Br on S's site in free-standing monolayer 2H-WS2
functional: HSE06
remark: such sites, shapes and spins missed their lab check
net spin polarization N_↑ − N_↓ in the -1 charge state: 0.0 μ_B
nearest-neighbour Br–W distance in charge state -1: 2.71 angstrom
Bader (QTAIM) charge of the Br atom, q = -1: -0.46 e

vacant O site near the junction of GeO2 with the (001) surface of Ge, 2-coordinated site (all Ge) in amorphous GeO2, 2.5 Å away from interface 2
functional: HSE06
remark: one site in one model
net spin moment, q = +2: 0.00 μ_B
minimum germanium–germanium separation across the vacancy in the +2 charge state: 4.77 angstrom

CO on Se's site in free-standing monolayer 2H-MoSe2
functional: HSE06
remark: such sites, shapes and spins missed their lab check
net spin polarization N_↑ − N_↓ in the +1 charge state: 1 μ_B
net spin polarization N_↑ − N_↓ in the -1 charge state: 1 μ_B
net spin polarization N_↑ − N_↓ in the -2 charge state: 0.0 μ_B

O vacancy with 2 N in place of 2 O beside it near the interface of amorphous Al2O3 on amorphous InGaZnO4, 0.6 Å into the a-Al2O3 from interface 1
functional: HSE06
remark: one site in one model; the defect moves or rebonds away from this site
net spin moment, q = +4: 0.00 μ_B

missing O atom with S added, near the boundary of amorphous SiO2 on amorphous InGaZnO4 (model 2), 2.3 Å into the a-InGaZnO4 from interface 1
functional: HSE06
remark: one site in one model
net spin moment, q = +2: 0.00 μ_B
nearest-neighbor distance of the S atom, to O, charge state +2: 1.612 angstrom
intrinsic atomic orbital (IAO) partial charge of S in charge state +2: 0.19 e

one Ar atom on free-standing graphene with a single C vacancy, at the transition state for passing through
functional: rev-vdW-DF2 on r2SCAN+rVV10 geometries
total spin magnetic moment: 0.00 μ_B
size of the largest atomic moment that opposes the main one (in its PAW sphere): 0.18 μB
size of the largest atomic moment (in its PAW sphere): 0.36 μB

an O vacancy with added H near the interface of amorphous HfO2 on amorphous In3GaZn2O8, 0.5 Å into the amorphous In3GaZn2O8 from interface 2
functional: HSE06
remark: one site in one model
net spin moment, q = +1: 0.00 μ_B
nearest-neighbor distance of the H atom, to Zn, charge state +1: 1.672 angstrom
intrinsic atomic orbital (IAO) partial charge of H in charge state +1: -0.42 e

Au adsorbed on free-standing single-layer SnO
functional: HSE06
remark: such sites, shapes and spins missed their lab check
net spin polarization N_↑ − N_↓ in the -1 charge state: 0.0 μ_B
nearest-neighbour Au–Sn distance in charge state -1: 2.69 angstrom
Au height above the top atomic layer in charge state -1: 1.67 angstrom
Bader (QTAIM) charge of the Au atom, q = -1: -0.63 e
net spin polarization N_↑ − N_↓ in the -2 charge state: 1 μ_B
nearest-neighbour Au–Sn distance in charge state -2: 2.73 angstrom

Pt_ad on free-standing ML β-As
functional: HSE06
remark: the same atoms are lower as another defect; such sites, shapes and spins missed their lab check
net spin polarization N_↑ − N_↓ in the -2 charge state: 0.0 μ_B
nearest-neighbour Pt–As distance in charge state -2: 2.50 angstrom
Bader (QTAIM) charge of the Pt atom, q = -2: -0.42 e

Se-site N in free-standing GaSe single layer
functional: HSE06
remark: such sites, shapes and spins missed their lab check
net spin polarization N_↑ − N_↓ in the +1 charge state: 0.0 μ_B
nearest-neighbour N–Ga distance in charge state +1: 1.91 angstrom
Bader (QTAIM) charge of the N atom, q = +1: -1.42 e
net spin polarization N_↑ − N_↓ in the 0 charge state: 1 μ_B
nearest-neighbour N–Ga distance in charge state 0: 1.94 angstrom
Bader (QTAIM) charge of the N atom, q = 0: -1.34 e

one molecule of O2 on a pristine free-standing double layer of hexagonal SiO2, in its well within the opening
functional: rev-vdW-DF2 on r2SCAN+rVV10 geometries
total spin magnetic moment: 2 μ_B

free-standing monolayer 2H-MoS2 with F replacing S next to a vacancy of S in the opposite S plane
functional: HSE06
remark: such sites, shapes and spins missed their lab check
net spin polarization N_↑ − N_↓ in the +1 charge state: 0.0 μ_B
nearest-neighbour F–Mo distance in charge state +1: 2.15 angstrom
Bader (QTAIM) charge of the F atom, q = +1: -0.71 e
net spin polarization N_↑ − N_↓ in the 0 charge state: 1 μ_B
nearest-neighbour F–Mo distance in charge state 0: 2.16 angstrom
Bader (QTAIM) charge of the F atom, q = 0: -0.72 e

interstitial hydrogen near the interface between Si3N4 and Si(001), 2.1 Å into the Si from interface 1, bonded to 1 Si at charge +1, bonded to 1 Si at charge -1
functional: HSE06
remark: one site in one model
net spin moment, q = -1: 0.00 μ_B
nearest-neighbor distance of the H atom, to Si, charge state -1: 1.486 angstrom
intrinsic atomic orbital (IAO) partial charge of H in charge state -1: -0.06 e

an O vacancy near the interface of amorphous HfO2 on amorphous Al2O3, 4.1 Å into the amorphous HfO2 from interface 2, at a site bonded to 3 Hf
functional: HSE06
remark: one site in one model
net spin moment, q = +2: 0.00 μ_B
minimum hafnium–hafnium separation across the vacancy in the +2 charge state: 4.08 angstrom

C vacancy near the interface of SiO2 on 4H-SiC(11-20), in 4H-SiC, 6.8 Å from interface 2, site coordinated by 4 Si
functional: HSE06
remark: one site in one model
net spin moment, q = -2: 0.00 μ_B
minimum silicon–silicon separation across the vacancy in the -2 charge state: 2.46 angstrom

Br on N's site in free-standing monolayer h-BN
functional: HSE06
remark: such sites, shapes and spins missed their lab check
net spin polarization N_↑ − N_↓ in the +2 charge state: 0.0 μ_B
nearest-neighbour Br–B distance in charge state +2: 2.14 angstrom
Bader (QTAIM) charge of the Br atom, q = +2: -0.47 e
net spin polarization N_↑ − N_↓ in the +1 charge state: 1 μ_B
nearest-neighbour Br–B distance in charge state +1: 2.04 angstrom
Bader (QTAIM) charge of the Br atom, q = +1: -0.51 e

substitutional Y on the Pd site in a freestanding pentagonal PdSe2 monolayer
functional: HSE06
remark: such sites, shapes and spins missed their lab check
net spin polarization N_↑ − N_↓ in the +1 charge state: 0.0 μ_B
nearest-neighbour Y–Se distance in charge state +1: 2.76 angstrom
Bader (QTAIM) charge of the Y atom, q = +1: 1.94 e
net spin polarization N_↑ − N_↓ in the 0 charge state: 1 μ_B
nearest-neighbour Y–Se distance in charge state 0: 2.70 angstrom
Bader (QTAIM) charge of the Y atom, q = 0: 1.94 e

H interstitial near the amorphous Al2O3/amorphous InGa3Zn2O8 interface, d = 5.7 Å from interface 2 into a-Al2O3, bonding: 1 O (q = +1), 2 Al (q = -1)
functional: HSE06
remark: one site in one model; its depth differs with its charge
net spin moment, q = -1: 0.00 μ_B
nearest-neighbor distance of the H atom, to Al, charge state -1: 1.639 angstrom
intrinsic atomic orbital (IAO) partial charge of H in charge state -1: -0.32 e

Si(001)/Si4O5N2 system, Si dangling bond (backed by three Si, a centre of the Pb family) with added S near the interface, 0.9 Å from interface 1 on the Si side
functional: HSE06
remark: one site in one model; the passivant also bonds to other atoms
net spin moment, q = 0: 1 μ_B
nearest-neighbor distance of the S atom, to Si, charge state 0: 2.132 angstrom
intrinsic atomic orbital (IAO) partial charge of S in charge state 0: -0.35 e
Hirshfeld spin moment of the Si atom carrying the most spin, charge state 0: 0.22 μ_B

O on Te's site beside a vacancy of Te across the layer in free-standing monolayer 2H-MoTe2
functional: HSE06
remark: such sites, shapes and spins missed their lab check
net spin polarization N_↑ − N_↓ in the +2 charge state: 0.0 μ_B
nearest-neighbour O–Mo distance in charge state +2: 1.96 angstrom
Bader (QTAIM) charge of the O atom, q = +2: -1.21 e
net spin polarization N_↑ − N_↓ in the +1 charge state: 1 μ_B
nearest-neighbour O–Mo distance in charge state +1: 1.94 angstrom
Bader (QTAIM) charge of the O atom, q = +1: -1.20 e

interstitial H near the interface of Si3N4 on the polar faces of Al0.25Ga0.75N, 5.0 Å into the amorphous Si3N4 from interface 1, the metal face, (0001), of Al0.25Ga0.75N against Si3N4, bonded to 1 N at charge +1, bonded to 1 Si at charge -1
functional: HSE06
remark: one site in one model; its depth differs with its charge
net spin moment, q = +1: 0.00 μ_B
nearest-neighbor distance of the H atom, to N, charge state +1: 1.022 angstrom
intrinsic atomic orbital (IAO) partial charge of H in charge state +1: 0.31 e

threefold-coordinated O with a dangling bond (bonded to three Hf) near the a-HfO2/monolayer-MoS2 interface, 2.0 Å into the a-HfO2 from interface 1
functional: HSE06+D3(BJ)
remark: one site in one model; the carrier is trapped on other atoms nearby
net spin moment, q = 0: 1 μ_B
nearest-neighbor distance of the O atom, to Hf, charge state 0: 2.122 angstrom
intrinsic atomic orbital (IAO) partial charge of O in charge state 0: -0.87 e
Hirshfeld spin moment of the O atom carrying the most spin, charge state 0: 0.79 μ_B

W substituting for In, with extra H, close to the interface of amorphous Al2O3 with bixbyite-type In2O3(001), in bixbyite In2O3, 3.7 Å from interface 1
functional: HSE06
remark: one site in one model; the passivant doesn't stay bonded at the defect
net spin moment, q = +3: 1 μ_B
Hirshfeld spin moment of the W atom carrying the most spin, charge state +3: 0.77 μ_B

Ti-site Nb in free-standing TiS3 single layer
functional: HSE06
remark: such sites, shapes and spins missed their lab check
net spin polarization N_↑ − N_↓ in the +1 charge state: 0.0 μ_B
nearest-neighbour Nb–S distance in charge state +1: 2.45 angstrom
Bader (QTAIM) charge of the Nb atom, q = +1: 1.99 e
net spin polarization N_↑ − N_↓ in the 0 charge state: 1 μ_B
nearest-neighbour Nb–S distance in charge state 0: 2.49 angstrom
Bader (QTAIM) charge of the Nb atom, q = 0: 1.85 e